Calculated properties

Within DFT-PBEsol, Al2Cu (P4/mmm, No. 123) (remark: doubtful) is found to have a mean Fermi velocity of 10.18 10⁵ m/s. Experimentally, CdS (hexagonal, class 6mm, P63mc) has a transverse speed of sound of 1800 m/s (piezoelectrically stiffened shear mode v4D). Experimentally, CdS (hexagonal, point group 6mm, P63mc) has a longitudinal speed of sound of 4500 m/s (single crystal, extensional mode). Experimentally, CdS (wurtzite, P63mc) has a Debye temperature of 219 K (0 K). cubic CdS (F-43m, No. 216) was studied in PET-OMat-S (machine-learned potential), where its longitudinal speed of sound in a polycrystal equals 4.125 km/s, its transverse speed of sound in a polycrystal equals 2.002 km/s and its elastic Debye temperature equals 225.7 K. Within DFT-PBE, TiFe (Pm-3m) (+2.4% biaxial strain in the (001) plane) (remark: doubtful) is found to have a density of states within about 0.2 eV of the Fermi level of 0.321 states/eV per atom. Within DFT-PBEsol, TaWSi4 (Cmmm, No. 65) is found to have a formation energy of -0.48 eV/atom. Within DFT-PBEsol, SrSc2NbO6 (R32, No. 155) (under 3 GPa) is found to have a density of states at the Fermi level of 0.593 states/eV per atom. CrTiNbN3 (P-3m1, No. 164) (P-3m1-ordered, unlike-pair fraction 33%) was studied in PET-OMat-S (machine-learned potential), where its formation energy equals -1.06 eV/atom. Within DFT (r2SCAN), Fe3Pd (P-6m2, No. 187) is found to have a net magnetic moment of 2.24 μB/atom. GeSi5C6 (P3m1, No. 156) was studied in HSE06@PBE, where its theoretical band gap equals 2.67 eV. FeTaO4 (F222, No. 22) was studied in DFT-PBEsol, where its lattice constant a equals 5.434 Å, its lattice constant b equals 5.435 Å, its lattice constant c equals 9.914 Å, its density equals 6.823 g/cm³, its mean distance to the nearest neighbour equals 1.968 Å and its shortest distance from Fe to its first shell of neighbours equals 1.979 Å. Within MACE-MPA-0+D3(BJ) (machine-learned potential), CaTaSbO6 (F-43m) is found to have a lowest optical phonon at the zone centre (negative if imaginary) of -180.5 cm⁻¹. Within revPBE+D3, ZnSnS3 (P3m1, No. 156) (relaxed from P3m1) is found to have a hole mass (harmonic mean over directions) of 0.414 m_e. MgNiZn (Imma, No. 74) (under 3 GPa) was studied in DFT-PBEsol, where its volume equals 13.7 Å³/atom.